First-principles data

triclinic As2OSe2 (space group P-1) by r2SCAN+rVV10 → formation energy -0.4 eV/atom
CdNi2TeO6 (space group R3) by Boltzmann equation in r2SCAN+U (remark: without scattering by spins) → lattice thermal conductivity anisotropy κ_max/κ_min at 300 K (r2SCAN+U, BTE) 1.09, minimum over directions of the lattice thermal conductivity κl at 300 K from Boltzmann transport using r2SCAN with a Hubbard U correction 6.07 W/(m·K), average κ_lat (r2SCAN+U, 300 K) 6.45 W/(m·K)
orthorhombic InAsSe (space group Pnma) by hybrid DFT (HSE06) → theoretical energy band gap 1.2 eV
monoclinic Y6CN2(10-1) surface (space group C2/m) by DFT (r2SCAN) → work function 2.5 eV
tetragonal scandium gallium oxide (Sc4Ga2O) (space group I4/mmm), temperature: 300 by Boltzmann equation in PET-OMat, on a structure that the potential relaxed and DFT didn't (remark: without scattering by electrons; metallic, and in good metals electrons carry most of the heat; the lattice part leaves out scattering by electrons, so may be too high) → directionally averaged lattice contribution to the thermal conductivity at 300 K (MLFF + BTE) 4.83 W/(m·K), BTE-calculated κ_latt in the direction of easiest heat flow at 300 K (ML interatomic potential) 6.32 W/(m·K), lattice thermal conductivity along the least conductive direction at 300 K (BTE, machine-learned potential) 1.87 W/(m·K), ratio of maximum to minimum directional lattice thermal conductivity at 300 K from the Boltzmann transport equation with a machine learning interatomic potential 3.39, isotopically pure mean κL at 300 K (MLIP, BTE) 4.87 W/(m·K), aa component of the lattice thermal conductivity tensor at 300 K (phonon Boltzmann equation, ML interatomic potential) 6.32 W/(m·K)
cubic scandium tin boride (Sc3SnB) (space group Pm-3m) by Ziman's formula (on r2SCAN's electron-phonon coupling, with PBEsol's spin-orbit correction) → phonon-limited TCR at 300 K 0.422 % per K
wurtzite magnesium selenide by r2SCAN+rVV10 → maximum electromechanical coupling coefficient k_t² 4.6 %, maximum longitudinal piezoelectric coefficient d33 11.1 pC/N, maximum longitudinal piezoelectric stress coefficient 0.48 C/m2, maximum effective transverse piezoelectric coefficient e31,f 0.43 C/m2, maximum piezoelectric voltage constant g33 160.0 mV m/N, highest thin-film figure of merit for energy harvesting (e31,f²/ε) 2.9 GPa
hexagonal YGaO3 (space group P63cm), (10-10) surface by DFT (r2SCAN) → E_surf 1.1 J/m²
RbSn3As3 (space group Pnma) by hybrid DFT (HSE06) → theoretical energy band gap 1.0 eV
Cd2V2O7 (space group C2/m) by hybrid DFT (HSE06) → theoretical direct band gap 4.21 eV, theoretical Eg (with SOC) 3.95 eV
Mg2Cd2Te3Se (space group C2) by G0W0@r2SCAN, with spin-orbit coupling where it matters, at 300 K → m*_DOS (holes, G0W0) 0.73 m0
BaSiO3 (space group R-3m) by DFT (r2SCAN) → density 5.98 g/cm³, signed distance to the hull of all other phases (positive above) 256 meV per atom, cohesion energy 6.03 eV/atom; vs measured: BaSiO3 (orthorhombic, P212121): density 4.399 g/cm³ (298 K)
Fe2GeO4 (space group Fd-3m) by HSE06, on the structure from r2SCAN, of the electrons alone, at long wavelengths → refractive index 2.055, refractive index anisotropy (Δn) 0.001
Ti5Al2C3 (space group R-3m), (10-11) surface by DFT (r2SCAN) → E_surf 2.3 J/m²
trigonal calcium magnesium oxide (Ca2MgO3) (space group P-3m1) by r2SCAN0 (remark: without LO-TO splitting) → top zone-centre optical mode 590 cm⁻¹
CuPdF4 (space group C2/m) by DFT (r2SCAN) → formation energy -1.6 eV/atom
hexagonal niobium iron germanide (NbFeGe) (space group P-62m) by r2SCAN+rVV10, for the best-conducting or the mean polarisation (remark: above a zero of ε1 at 0.29 eV that is too damped to count) → lowest plasmon resonance energy (max-conductivity or avg. polarization) 20.52 eV
B2 MnZn (space group Pm-3m), j: 0.5, double counting: fixed, bands: r2scan, kelvin: 600 by r2SCAN+DMFT at 600 K with J = 0.5 eV and a fixed double counting → change in resistivity ρ on lowering the assumed scattering rate from Γ to Γ/10 6 %, S²σ (paramagnetic, DMFT, T = 600 K) 0.0 μW/(cm K²), electronic contribution to the thermal conductivity of the paramagnetic phase at 600 K (DMFT) 7.9 W/(m·K)
tetragonal lanthanum platinum silicide (LaPt2Si2) (space group P4/nmm) by DFT (r2SCAN) → shear modulus G 57 GPa, elastic modulus 151 GPa
orthorhombic hafnium niobium germanide (Hf4NbGe4) (space group Pnma), (010) surface plane by DFT (r2SCAN) → work function 4.9 eV
rhombohedral YSbSe3 (space group R3m) by DFT (r2SCAN) → formation energy -1.2 eV/atom
orthorhombic intermetallic K3Tl3Bi2 (space group Cmcm) by DFT (r2SCAN) → magnetization M 0.0 μB per atom
CdGa4As4S (space group R3m), (11-20) surface by r2SCAN+rVV10 → E_surf 0.8 J/m²
tetragonal magnesium zinc vanadium oxide (Mg14ZnVO16) (space group P4/mmm) by Boltzmann equation in r2SCAN+U (remark: without scattering by spins) → lattice thermal conductivity anisotropy κ_max/κ_min at 300 K (r2SCAN+U, BTE) 1.12, minimum over directions of the lattice thermal conductivity κl at 300 K from Boltzmann transport using r2SCAN with a Hubbard U correction 25.28 W/(m·K), average κ_lat (r2SCAN+U, 300 K) 26.3 W/(m·K)